Simulation summary

YAuPb (F-43m), (110) surface, 4.8 Å film
functional: r2SCAN meta-GGA
ionization potential (IP): 3.83 eV

SnGeN$_{2}$(010) slab (Ima2), 11.5 Å slab
functional: DFT (PBEsol)
ionization potential (IP): 4.51 eV

tin monophosphide(11$\bar{2}$0) slab (P$\bar{3}$m1), 8.3 Å slab
functional: DFT (PBE)
ionization potential (IP): 4.57 eV

NaBiS2 (R-3m), (11-20) surface, 4.0 Å film
functional: HSE06@PBE
ionization potential (IP): 5.38 eV